β-Si3N4(0001) with 6.0 OH and 6.0 NH per nm², after adsorbing 4.0 HF per nm² (1.50 nm² cell) was studied in r2SCAN+rVV10 (remark: a rebuilt layer, which a real surface needn't reach; from a provisional projection; the starting surface has a lower form), where its average F–Si ICOHP of added F bonded to 1 Si equals -8.78 eV and its mean ICOBI per F–Si bond, added F with 1 Si neighbors equals 0.64.